First-principles data

- Hg3CrO6 in P-1: r2SCAN+rVV10 crystal density 8.34 g/cm3, decomposition energy (negative if stable) 29 meV per atom, cohesive energy (E_coh) 3.31 eV atom⁻¹
- beta-cadmium oxalate: r²SCAN crystal density 4.03 g/cm3, decomposition energy (negative if stable) 86 meV per atom, cohesive energy (E_coh) 5.23 eV atom⁻¹
- AgCdGaTe3 in Cc: r²SCAN crystal density 5.78 g/cm3, decomposition energy (negative if stable) 15 meV per atom, cohesive energy (E_coh) 2.67 eV atom⁻¹
- TiPtGa in P63/mmc: r²SCAN crystal density 11.32 g/cm3, decomposition energy (negative if stable) 17 meV per atom, cohesive energy (E_coh) 5.28 eV atom⁻¹, density of states at the Fermi energy 0.43 per eV per atom
- MgNiIn4 in P4/mmm: r2SCAN+rVV10 crystal density 6.55 g/cm3, decomposition energy (negative if stable) 77 meV per atom, cohesive energy (E_coh) 2.96 eV atom⁻¹, density of states at the Fermi energy 0.35 per eV per atom
- SrZnSb2 in P4/nmm: r2SCAN+rVV10 crystal density 6.00 g/cm3, decomposition energy (negative if stable) -10 meV per atom, cohesive energy (E_coh) 2.99 eV atom⁻¹, density of states at the Fermi energy 0.13 per eV per atom
- MnFe2Co3 in P4/mmm: revTPSS crystal density 8.49 g/cm3, density of states at the Fermi energy 0.28 per eV per atom
- Fe7Ga in I4/mmm: r²SCAN crystal density 8.05 g/cm3, decomposition energy (negative if stable) 3 meV per atom, cohesive energy (E_coh) 4.50 eV atom⁻¹, density of states at the Fermi energy 0.53 per eV per atom
- Zn(SCN)2 in C2/m: r²SCAN crystal density 2.43 g/cm3, decomposition energy (negative if stable) 320 meV per atom, cohesive energy (E_coh) 4.56 eV atom⁻¹
- Bi2GeTe4 in R-3m: vdW-DF3-opt2 crystal density 7.35 g/cm3, decomposition energy (negative if stable) 4 meV per atom [lab value: density 7.54 g/cm³ (hexagonal, experimental density)]
- MoPt3 in Pmmn: r²SCAN crystal density 18.61 g/cm3, decomposition energy (negative if stable) 18 meV per atom, cohesive energy (E_coh) 5.95 eV atom⁻¹, density of states at the Fermi energy 0.71 per eV per atom
- Pt3AuBi8 in R-3: r²SCAN crystal density 12.82 g/cm3, decomposition energy (negative if stable) 12 meV per atom, cohesive energy (E_coh) 3.42 eV atom⁻¹, density of states at the Fermi energy 0.35 per eV per atom